formula, symmetry, case, theory, remark, result
beta-gallium sesquioxide, "C2/m, #12", "gallium-site bismuth (Bi_Ga), lowest formation energy configuration for each q", DD-r²SCAN, not checked against measurements, "relaxation volume in charge state +1 with the Fermi level at the valence band maximum 13.3 Å3; relaxation volume for q = +1, EF at the CBM 20.4 Å3"
4H-carborundum, -, "silicon-site beryllium (Be_Si), lowest formation energy configuration for each q", DFT (r2SCAN), not checked against measurements, "relaxation volume in charge state -1 with the Fermi level at the valence band maximum -0.3 Å3; relaxation volume for q = -1, EF at the CBM -0.6 Å3; linear strain dependence of the formation energy under in-plane biaxial tension on (001), defect charge -1, Fermi level pinned at the valence band edge 51 meV/%; strain sensitivity of the defect formation energy under [100] uniaxial tensile stress, signed minimum over orientations (q = -1, Fermi level at VBM) 2 meV/%; upper limit over orientations of the formation energy vs. tensile strain slope, uniaxial stress along [100], charge -1, Fermi energy at the valence band edge 30 meV/%"
monoclinic ZrO2, P21/c, "interstitial Cr, in the lowest form on its migration path", hybrid DFT (HSE06), a rival form or path lies close; not checked against measurements, "relaxation volume in charge state +3 with the Fermi level at the valence band maximum 9.0 Å3; relaxation volume for q = +3, EF at the CBM 7.3 Å3"
sinoite (disilicon dinitride oxide), -, "oxygen divacancy (V_O–V_O), lowest formation energy configuration for each q", hybrid DFT (HSE06), not checked against measurements, "V_rel (q = 0) -18.1 Å3; slope of the defect formation energy versus biaxial strain in the (001) plane (tensile positive) for charge state 0 451 meV/%; dE_f/dε (uniaxial stress ∥ [100], tensile ε > 0, q = 0) 323 meV/%"
elemental silicon, -, "defect pair of substitutional boron and interstitial manganese (B_Si–Mn_i), lowest formation energy configuration for each q", DFT (r2SCAN), -, "V_rel (q = 0) -11.7 Å3; biaxial strain coefficient of the defect formation energy ((001) plane, tensile positive), lowest value over all orientations, charge state 0 76 meV/%; (dE_f/dε_∥)_max over orientations, (001) biaxial strain, tension positive, q = 0 96 meV/%; dE_f/dε for uniaxial stress ∥ [110] (ε > 0 in tension, q = 0, min. over orientations) 25 meV/%; highest slope of formation energy vs. tensile strain among defect orientations, uniaxial stress along [110], charge 0 54 meV/%"
HfO2, Pca21, "Al on Hf's site next to a vacancy of O, in its lowest form at each charge", DFT (r2SCAN), not checked against measurements, "relaxation volume in charge state -1 with the Fermi level at the valence band maximum -6.0 Å3; relaxation volume for q = -1, EF at the CBM -7.8 Å3; linear strain dependence of the formation energy under in-plane biaxial tension on (001), defect charge -1, Fermi level pinned at the valence band edge 79 meV/%; first derivative of the defect formation energy with respect to tensile strain, [100] uniaxial stress, q = -1, Fermi level pinned at the top of the valence band 20 meV/%"
bixbyite In2O3, Ia-3, "vanadium (V, which isn't a vacancy) on In's site, in its lowest form at each charge", hybrid DFT (HSE06), not checked against measurements, "relaxation volume in charge state +2 with the Fermi level at the valence band maximum -5.7 Å3; relaxation volume for q = +2, EF at the CBM 6.2 Å3; lower bound over defect orientations of the formation energy change per unit tensile biaxial strain in the (001) plane, charge +2, Fermi level at VBM 36 meV/%; max. slope of formation energy vs. (001) biaxial tensile strain across orientational variants of the defect, q = +2, EF = VBM 80 meV/%; strain sensitivity of the defect formation energy under [110] uniaxial tensile stress, signed minimum over orientations (q = +2, Fermi level at VBM) -16 meV/%; upper limit over orientations of the formation energy vs. tensile strain slope, uniaxial stress along [110], charge +2, Fermi energy at the valence band edge 40 meV/%"
rock-salt TiN, Fm-3m, S on N's site, DFT (r2SCAN), not checked against measurements, "relaxation volume 11.2 Å3; strain derivative of the formation energy under tensile biaxial strain in the (001) plane -323 meV/%; strain coefficient of the formation energy for uniaxial stress along [100], tension positive -132 meV/%"
cubic cobalt monoaluminide, "Pm-3m, #221", "interstitial fluorine (F_i), lowest-energy site, F coordinated by 2 Al and 2 Co", DFT (r2SCAN), "run without spin, though r2SCAN would give the crystal moments; rough, from a coarse k-mesh", relaxation volume 13.4 Å3
germanium, -, "substitutional antimony (Sb_Ge), lowest formation energy configuration for each q", DD-r²SCAN, -, "relaxation volume in charge state +1 with the Fermi level at the valence band maximum 12.9 Å3; relaxation volume for q = +1, EF at the CBM 20.6 Å3; linear strain dependence of the formation energy under in-plane biaxial tension on (001), defect charge +1, Fermi level pinned at the valence band edge -77 meV/%; first derivative of the defect formation energy with respect to tensile strain, [110] uniaxial stress, q = +1, Fermi level pinned at the top of the valence band -38 meV/%"
gallium mononitride, -, "nitrogen-site chlorine (Cl_N), lowest formation energy configuration for each q", DD-r²SCAN, not checked against measurements, "relaxation volume in charge state +2 with the Fermi level at the valence band maximum 14.3 Å3; relaxation volume for q = +2, EF at the CBM 26.3 Å3; linear strain dependence of the formation energy under in-plane biaxial tension on (001), defect charge +2, Fermi level pinned at the valence band edge -344 meV/%; first derivative of the defect formation energy with respect to tensile strain, [100] uniaxial stress, q = +2, Fermi level pinned at the top of the valence band -116 meV/%"
platinum, -, substitutional antimony (Sb_Pt), RPBE, the same calculation in PBEsol missed its lab check, "relaxation volume 5.0 Å3; strain derivative of the formation energy under tensile biaxial strain in the (111) plane -54 meV/%; strain coefficient of the formation energy for uniaxial stress along [100], tension positive -12 meV/%"
gallium monoarsenide, -, "arsenic-on-gallium antisite defect (As_Ga), lowest formation energy configuration for each q", hybrid DFT (HSE06), -, "relaxation volume in charge state +1 with the Fermi level at the valence band maximum 8.2 Å3; relaxation volume for q = +1, EF at the CBM 26.9 Å3; linear strain dependence of the formation energy under in-plane biaxial tension on (001), defect charge +1, Fermi level pinned at the valence band edge -42 meV/%; first derivative of the defect formation energy with respect to tensile strain, [110] uniaxial stress, q = +1, Fermi level pinned at the top of the valence band -21 meV/%"
c-boron nitride, -, "nitrogen-on-boron antisite defect (N_B), lowest formation energy configuration for each q", hybrid DFT (HSE06), not checked against measurements, "relaxation volume in charge state +1 with the Fermi level at the valence band maximum 1.3 Å3; relaxation volume for q = +1, EF at the CBM 1.9 Å3; linear strain dependence of the formation energy under in-plane biaxial tension on (001), defect charge +1, Fermi level pinned at the valence band edge -52 meV/%; strain sensitivity of the defect formation energy under [110] uniaxial tensile stress, signed minimum over orientations (q = +1, Fermi level at VBM) -101 meV/%; upper limit over orientations of the formation energy vs. tensile strain slope, uniaxial stress along [110], charge +1, Fermi energy at the valence band edge 48 meV/%"
zinc blende Si0.5Ge0.5, -, "defect pair of interstitial hydrogen and interstitial oxygen (H_i–O_i), ordered alloy, lowest-energy configuration for each charge state", DD-r²SCAN, not checked against measurements, "relaxation volume in charge state -1 with the Fermi level at the valence band maximum 11.6 Å3; relaxation volume for q = -1, EF at the CBM 14.2 Å3; lower bound over defect orientations of the formation energy change per unit tensile biaxial strain in the (001) plane, charge -1, Fermi level at VBM -84 meV/%; max. slope of formation energy vs. (001) biaxial tensile strain across orientational variants of the defect, q = -1, EF = VBM -76 meV/%; strain sensitivity of the defect formation energy under [110] uniaxial tensile stress, signed minimum over orientations (q = -1, Fermi level at VBM) -90 meV/%; upper limit over orientations of the formation energy vs. tensile strain slope, uniaxial stress along [110], charge -1, Fermi energy at the valence band edge 9 meV/%"
tetragonal copper dialuminide, "I4/mcm, #140", "He_i migration, highest saddle point along the three-dimensional migration path, He adjacent to 4 Al and 2 Cu", DFT (r2SCAN), "rough, from a coarse k-mesh", relaxation volume 10.8 Å3